Simulation summary

ωB97X-D3(BJ) run on the product complex of the gas-phase reaction Hf(MeCp)2(CH3)2 + Si(OH)(CH3)(OSiH3)2 → Hf(OSi(CH3)(OSiH3)2)(MeCp)(CH3)2 + MeCpH, singlet; second reactant: a molecular model of a silanol beside a methyl; surface modeled: a low-k organosilicate; MeCpH: 1-methylcyclopentadiene finished: Hf-C distance (bond that the reaction breaks) = 4.20 Å, Hf-C Mayer bond order (bond that the reaction breaks) = 0.00, H-O distance (bond that the reaction breaks) = 3.30 Å, H-O Mayer bond order (bond that the reaction breaks) = 0.00, Hf-O distance (bond that the reaction forms) = 1.97 Å, Hf-O Mayer bond order (bond that the reaction forms) = 0.89
ωB97X-D3(BJ) run on reactant complex of the gas-phase protolysis Hf(N(CH3)2)3Cp + HCOOH → Hf(N(CH3)2)3(HCOO) + CpH, spin multiplicity 1 finished: Hf-C distance (bond that the reaction breaks) = 2.49 Å, Hf-C Mayer bond order (bond that the reaction breaks) = 1.72, H-O distance (bond that the reaction breaks) = 1.07 Å, H-O Mayer bond order (bond that the reaction breaks) = 0.74, Hf-O distance (bond that the reaction forms) = 3.97 Å, Hf-O Mayer bond order (bond that the reaction forms) = 0.05
ωB97X-D3(BJ) run on gas-phase reaction HfCp2Cl2 + cyclo[CH2SiH2CH2SiH2] → Hf(CH2SiH2CH2SiH2(cyclo[CHCHCHCHCH]))CpCl2, second reactant: a molecular model of a carbosilane ring of two Si; surface modeled: a low-k organosilicate finished: Hf-C distance (broken bond, in the product) = 5.19 Å, Hf-C Mayer bond order (broken bond, in the product) = 0.00, Hf-C distance (new bond in the product) = 2.20 Å, Hf-C Mayer bond order (new bond in the product) = 0.99, Si-C distance (new bond in the product) = 1.91 Å, Si-C Mayer bond order (new bond in the product) = 0.92